Computed values

| crystal | system | method | remark | adsorption energy of the reactant before it reacts (negative values mean binding) [eV] | energy change on going from the separated reactants to the separated products [eV] | reaction energy ΔE, separated reactants → adsorbed products (before desorption) [eV] | product desorption energy [eV] |
|---|---|---|---|---|---|---|---|
| Cl/Si(001)-(2×1) | reaction SiH3(g) + Cl* → SiH3Cl(g) (abstraction by a radical) at a surface Si atom, 2.36 nm² supercell | r2SCAN+rVV10 | not checked against measurements | -0.13 | -0.49 | -0.74 | 0.25 |
| α-cristobalite SiO2(101) with 4.9 Q3 silanols (single Si-OH) per nm² | reaction O-H* + MoCl5 → O-MoCl4* + HCl (first ligand exchange), 1.63 nm² supercell | HSE06-D3(BJ)//r2SCAN+rVV10 with a ωB97M-V cluster correction | not checked against measurements | -1.06 | -0.84 | -1.11 | 0.28 |